PdNiSi (P3m1)
functional: DFT (PBEsol)
bulk modulus B: 121 GPa